Computed values

Formula & Case & Theory & Remark & Fermi-contact hyperfine coupling a for silicon-29 [MHz] & ²⁹Si dipolar hyperfine coupling T (A∥ = a_iso + 2T) [MHz] \\
\hline
elemental silicon & Au_Si-C_Si pair, charge 0, spin 1/2, about Cs symmetry, nucleus: Si with 4 Si at 2.35 to 2.38 Å, 5.86 Å from the atom with the most spin, mean of 2 alike & r2SCAN on HSE06 geometries & the isotropic part lacks core polarization & -21.8 & -3.95 \\